{"formula": "C3H12B5NO10", "sg": "P-1", "xc": "r2SCAN+rVV10", "electron band mass [m₀]": 0.95}
{"formula": "K2 Na3 O10 P3", "sg": "C2/c", "xc": "DFT (r2SCAN)", "energy spacing of the two uppermost valence bands [eV]": 0.00}
{"formula": "Ce1 Mg1 Tl1", "sg": "P-62m", "xc": "DFT (r2SCAN)", "(ρλ)_max (worst transport axis) [×10⁻¹⁶ Ω m²]": 803}
{"formula": "Cu7S4", "sg": "Pnma", "xc": "DFT (r2SCAN)", "abs. cross section per particle volume (small sphere in water, 400–700 nm) [μm²/μm³]": 5.6, "abs. cross section per particle volume (small sphere in water, 700–1350 nm) [μm²/μm³]": 6.7}
{"formula": "RhPtZn", "sg": "Cm", "xc": "DFT (r2SCAN)", "average Bader volume of Rh [Å^3]": 14.7, "average Bader volume of Pt [Å^3]": 17.1, "average Bader volume of Zn [Å^3]": 10.7}
{"formula": "ScRuSn", "sg": "P4/nmm", "xc": "DFT (r2SCAN)", "Sc-3d N(EF) per eV per Sc atom": 0.69, "Ru-4d N(EF) per eV per Ru atom": 0.51, "Sn-5s N(EF) per eV per Sn atom": 0.018, "Sn-5p N(EF) per eV per Sn atom": 0.47}
{"formula": "Bi2 P1 Se1 Y4", "sg": "P2/m", "xc": "r2SCAN+rVV10", "plasma frequency [eV]": 3.41, "square root of the mean-square Fermi velocity [×10⁵ m/s]": 6.63, "bulk resistivity × electron mean free path [×10⁻¹⁶ Ω m²]": 28.4, "minimum plasma frequency [eV]": 3.22, "largest principal plasma frequency [eV]": 3.53, "figure of merit ρλ along the optimal transport axis [×10⁻¹⁶ Ω m²]": 27.2}
{"formula": "Ba2 Mg1 Mo4 O22 Se4", "sg": "P1", "xc": "r2SCAN+U", "Ba 5p PDOS per atom integrated over occupied states": 5.9, "VBM-referenced center of mass of the occupied Ba 5p partial DOS [eV]": -11.67, "Mo 4d PDOS per atom integrated over occupied states": 3.4, "VBM-referenced center of mass of the occupied Mo 4d partial DOS [eV]": -4.93, "Se 4p PDOS per atom integrated over occupied states": 2.0, "VBM-referenced center of mass of the occupied Se 4p partial DOS [eV]": -6.07}
{"formula": "Zn2Ni3SbO8", "sg": "R-3m", "xc": "r2SCAN+U", "modulus of elasticity in shear [GPa]": 69.8, "Young's modulus of elasticity [GPa]": 185, "Poisson's ratio": 0.32, "D_calc [g/cm³]": 6.15, "inverse volume compressibility [GPa]": 173, "A^U": 0.56}
{"formula": "Nb1 Ti6 Zn1", "sg": "P4/mmm", "xc": "DFT (r2SCAN)", "reflectivity for light of wavelength 450 nm [%]": 48, "reflectivity for light of wavelength 550 nm [%]": 52, "reflectivity for light of wavelength 633 nm [%]": 57, "reflectivity for light of wavelength 650 nm [%]": 58}
{"formula": "Ba3 O9 Sc2 U1", "sg": "P-3m1", "xc": "r2SCAN shifted to the HSE06 gap", "direct absorption onset at α = 1 μm⁻¹ [eV]": 4.43, "calculated absorption onset energy minus bandgap [eV]": 0.91, "direct absorption onset at α = 10 μm⁻¹ [eV]": 4.69, "optical absorption coefficient for vertical transitions at a wavelength of 589 nm [per μm]": 0.00, "limiting efficiency of a 0.5-micrometre-thick solar cell based on the direct absorption spectrum [%]": 0.3}
{"formula": "Br6 Cu1 Ni2", "sg": "P-1", "xc": "r2SCAN+U+rVV10 shifted to the HSE06 gap", "refractive index at 589 nm for light polarized at 39° to b": 2.23, "n at 589 nm along the indicatrix axis 36° from the crystallographic c axis": 2.47, "principal refractive index at 589 nm (47° from a)": 2.59}